Calculated properties

pristine ruthenium (0001) substrate, N atom (in C2H6N; bonded to 2 C, and to 2 Ru of the surface) of reacted Sn(NMe2)4 (split into C6H18N3Sn (on Ru) and C2H6N (on Ru)), coverage 0.99 × 10¹⁴ cm⁻²
functional: r²SCAN ΔSCF on r²SCAN+rVV10 geometries
remark: not checked against measurements; other products may be lower
N 1s BE shift vs. N bonded to 2 C and Sn in Sn(NMe2)4(g) (WF of adsorbate-free surface added): 0.09 eV
initial-state term of the N 1s BE shift against N bonded to 2 C and Sn in tetrakis(dimethylamido)tin(IV) vapour, after addition of the work function of the surface without the adsorbate: 2.69 eV
final-state (screening) part of the N 1s shift (relative to N bonded to 2 C and Sn in gaseous Sn(NMe2)4, after adding the adsorbate-free surface's work function): -2.60 eV

clean α-Al₂O₃(0001) slab, N atom (bonded to 2 C and Si, and to Al of the surface) of intact adsorbed SiH3(NiPr2), coverage 0.73 × 10¹⁴ cm⁻²
functional: PBEsol ΔSCF on r²SCAN+rVV10 geometries
remark: not checked against measurements; at best metastable, as a reacted form is lower
N 1s binding energy shift relative to N bonded to 2 C and Si in gas-phase SiH₃(NiPr₂): 0.91 eV

β-silicon nitride (space group P6₃/m), Sb-on-Si substitution, charge -1, atom: N with 2 Si at 1.62 Å, 1.8 Å from the defect
functional: r²SCAN ΔSCF
remark: such values missed their lab check
N 1s binding energy shift with respect to the corresponding site in the pristine bulk: -3.06 eV
ΔEB(N 1s) relative to the perfect-crystal N site average: -3.36 eV
initial-state term of ΔEB(N 1s) (defective minus perfect crystal, same site): -2.89 eV
final-state relaxation contribution to the N 1s BE shift from the perfect-lattice value at the same site: -0.17 eV

OH-terminated α-cristobalite SiO₂(101) bearing 4.9 single Si–OH groups per square nanometer, N atom (in C8H22HfN3; bonded to 2 H and Hf; accepting an H bond from O) of the adsorbed product of the step O-Hf(NEt2)3* + NH3 → O-Hf(NH2)(NEt2)2* + HNEt2 (earlier: Hf(NEt2)4 binds at O-H and loses NEt2 as HNEt2), coverage 0.61 × 10¹⁴ cm⁻²
functional: HSE06 ΔSCF on r²SCAN+rVV10 geometries
remark: not checked against measurements; the product may have lower forms
N 1s BE shift from N with 3 bonded H neighbors in NH₃ vapor: -2.11 eV

pseudomorphic Al0.25Ga0.75N on GaN(0001), N atom (bonded to 1 H at 1.00 Å and 3 Ga at 1.95 to 1.96 Å; bonded to the added H; 1.2 Å into the GaN from the interface at the N face (000-1) of GaN) at interstitial H (charge +1; 0.2 Å into the GaN from the interface at the N face (000-1) of GaN) in a stack
functional: HSE06 ΔSCF
remark: atoms' shifts narrowly missed their lab check; one small model of the interface; the alloy is an ordered stand-in
N 1s CLS vs. the mean BE in the defect-free GaN interior: 1.22 eV

wurtzite GaN (space group P63mc), interstitial O, charge 0, atom: N with 1 O at 1.46 Å and 3 Ga at 1.89 to 2.11 Å, 1.5 Å from the defect
functional: HSE06 ΔSCF on r²SCAN geometries
remark: such values missed their lab check
N 1s XPS chemical shift relative to the defect-free host: 0.93 eV

model structure 2 for Si₃N₄ capped with SiO₂, N atom (bonded to 1 N at 1.55 Å and 3 Si at 1.80 to 1.91 Å; 1.5 Å from the defect's centre; 6.3 Å into the amorphous Si3N4 from the interface) at an N dangling bond (backed by two Si) (charge +1; 5.3 Å into the amorphous Si3N4 from the interface) in a stack
functional: PBEsol ΔSCF on HSE06 geometries
remark: atoms' shifts narrowly missed their lab check; one small model of the interface
EB(N 1s, with defect) − EB(N 1s, same atom without defect): 2.84 eV
initial-state contribution to the N 1s core-level shift relative to the same atom without the defect: 3.17 eV
final-state component of the N 1s CLS vs. the same atom in the defect-free cell: -0.33 eV

hydroxylated m-HfO₂(1̄11) with terminal and bridging OH coverages of 2.3 and 2.3 nm⁻², N atom (in C8H20HfN2; bonded to 2 C and Hf, and to Hf of the surface) of the adsorbed product of the step O-H* + O-Hf(NEt2)3* → (O)2Hf(NEt2)2* + HNEt2 (earlier: Hf(NEt2)4 binds at O-H and loses NEt2 as HNEt2), coverage 0.76 × 10¹⁴ cm⁻²
functional: HSE06 ΔSCF on r²SCAN+rVV10 geometries
remark: not checked against measurements; the product may have lower forms
core-level N 1s binding-energy shift (relative to N bonded to 2 C and Hf in gaseous Hf(NEt2)4): 0.26 eV

cubic diamond (carbon), H interstitial defect adjacent to a substitutional N impurity, charge 0, atom: N with 1 H at 1.30 Å and 3 C at 1.45 Å, part of the defect
functional: r²SCAN ΔSCF
remark: such values missed their lab check
N 1s core-level binding energy shift relative to substitutional N on the C site in charge state +1: -3.74 eV
initial-state N 1s binding-energy shift with respect to the N_C defect with charge +1: -4.35 eV
final-state component of the N 1s CLS (vs. N_C with q = +1): 0.61 eV

diamond cubic silicon, O interstitial defect adjacent to a substitutional N impurity, charge -1, atom: N with 3 Si at 1.78 to 1.84 Å, part of the defect
functional: r²SCAN ΔSCF
remark: such values missed their lab check; one k-point can split like atoms by about 0.3 eV
N 1s core-level binding energy shift relative to substitutional N on the Si site in charge state -1: -0.04 eV
initial-state N 1s binding-energy shift with respect to the N_Si defect with charge -1: -0.18 eV
final-state component of the N 1s CLS (vs. N_Si with q = -1): 0.14 eV

bare NiAl(110), N atom (bonded to 2 H and C, and to Al of the surface) of intact adsorbed tBuNH2, coverage 1.08 per nm²
functional: r²SCAN ΔSCF on r²SCAN+rVV10 geometries
remark: not checked against measurements
core-level N 1s binding-energy shift (relative to N bonded to 2 H and C in gaseous tBuNH2, after adding the adsorbate-free surface's work function): 0.16 eV
initial-state part of the N 1s shift (relative to N bonded to 2 H and C in gaseous tBuNH2, after adding the adsorbate-free surface's work function): 2.93 eV
final-state (screening) part of the N 1s shift (relative to N bonded to 2 H and C in gaseous tBuNH2, after adding the adsorbate-free surface's work function): -2.77 eV

pristine cobalt (0001) substrate, N atom (bonded to H and 2 C, and to Co of the surface) of intact adsorbed pyrrole, coverage 1.19 × 10¹⁴ cm⁻²
functional: r²SCAN ΔSCF on r²SCAN+rVV10 geometries
remark: not checked against measurements
core-level N 1s binding-energy shift (relative to N bonded to H and 2 C in gaseous pyrrole, after adding the adsorbate-free surface's work function): -1.12 eV
initial-state part of the N 1s shift (relative to N bonded to H and 2 C in gaseous pyrrole, after adding the adsorbate-free surface's work function): 1.98 eV
final-state (screening) part of the N 1s shift (relative to N bonded to H and 2 C in gaseous pyrrole, after adding the adsorbate-free surface's work function): -3.10 eV